First-principles data

| formula | space group | system | functional | remark | result |
|---|---|---|---|---|---|
| Sb5Se8 | F-43m | - | r2SCAN+rVV10 | - | K_0 32 GPa |
| orthorhombic YRuCu | Imma, #74 | - | r2SCAN meta-GGA | - | root mean square Fermi velocity 4.60 10⁵ m/s; a-axis plasma frequency 3.45 eV; plasma frequency ω_p along b 5.43 eV; plasma frequency for light polarized along c 3.59 eV |
| monoclinic Bi5Se5S2 | C2/m, #12 | - | r2SCAN+rVV10, with independent particles | - | thin-film extinction coefficient (k) at λ = 193 nm 1.64; Re(ñ) of the film at 193 nm 0.95 |
| orthorhombic Ba2Cu3O5 | Cmmm, #65 | - | r2SCAN+U with independent particles and r2SCAN+U's gap | - | electronic contribution to the relative permittivity at the independent-particle level 6.39; optical absorption coefficient α at 589 nm 32.87 per μm; theoretical maximum solar cell efficiency for a film 30 nm thick 13.5 % |
| trigonal K3BiAs6Se12 | P-3, #147 | - | r2SCAN+rVV10 | - | K_0 19 GPa |
| tetragonal Ag4SnSe5 | I4/m, #87 | - | optB86b-vdW | - | volume 21 Å³/atom |
| orthorhombic Sc2Si | Pnma, #62 | - | GGA-PBEsol | - | crystallographic density D_x 3.45 g cm⁻³; signed distance to the hull of all other phases (positive above) 54 meV atom⁻¹; N(E_F) 0.57 per eV per atom |
| cubic MnCr2Se2S2 | F-43m, #216 | - | r2SCAN meta-GGA | - | volume 20 Å³/atom |
| rhombohedral AgMgF3 | R-3c, #167 | - | r2SCAN+rVV10 | - | enthalpy of formation -2.8 eV/atom |
| orthorhombic Nd3Mg4In4 | Immm, #71 | - | linear response in r2SCAN | - | electron-phonon coupling strength from r²SCAN with any correction for spin-orbit interaction 0.21 |
| tetragonal Ti2NbBi(211) surface | P42/mmc, #131 | - | DFT-LDA | - | vacuum work function 3.9 eV |
| trigonal CaNi2F6 | P-31m, #162 | - | Boltzmann equation in r2SCAN+U | without scattering by spins | lattice thermal conductivity anisotropy κ_max/κ_min at room temperature (r2SCAN+U, BTE) 1.54; smallest principal value of the lattice thermal conductivity tensor at room temperature from the Boltzmann transport equation with r²SCAN+U 5.74 W/m·K; average lattice thermal conductivity at room temperature from the Boltzmann transport equation with r2SCAN+U 7.80 W/m·K |
| monoclinic Ba3Ge2N2 | P21/m, #11 | - | r2SCAN+rVV10, from the optical spectrum | - | free-carrier plasma energy 1.97 eV |
| tetragonal Ga2GeSe | I-42d, #122 | temperature: 300, mass of: Ga, mass: 300.0 | Boltzmann equation in r2SCAN, with Ga's mass set to 300 | - | relative coherence contribution to the lattice thermal conductivity at room temperature (BTE, r2SCAN, one element's mass changed) 1.05 %; r2SCAN BTE 4ph share of heat-carrying phonon scattering at room temperature with mass substitution on one element 17.1 %; phonon MFP at 50% κ_L accumulation at room temperature from the r2SCAN BTE with the atomic mass of one element modified 178.1 nm; BTE-calculated LTC along the a axis at room temperature using r2SCAN with one element assigned a different mass 7.64 W/m·K; b-axis lattice thermal conductivity at room temperature (BTE, r2SCAN) with the atomic mass of one element changed 7.64 W/m·K; c-axis lattice thermal conductivity at room temperature from the Boltzmann transport equation in r2SCAN with the atomic mass of one element altered 7.19 W/m·K |
| rhombohedral ZnAlSbTe | R3m, #160 | - | r2SCAN+rVV10 | - | net magnetic moment μ 0.0 Bohr magnetons per atom |
| YNi4P2 | P42/mnm | - | GGA-PBEsol | - | shear modulus μ 91 GPa; E 235 GPa |